DFT results

| compound | space group | case | method | surface energy [J/m2] |
|---|---|---|---|---|
| TmH3 | P63/mmc, No. 194 | (10-11) surface plane, 8.3 Å film | SevenNet-l3i5 (machine-learned potential) | 1.22 |